Calculated properties

With r²SCAN+rVV10, we obtain for ReCl4 in P2/c a volume per atom of 24 Å³/atom.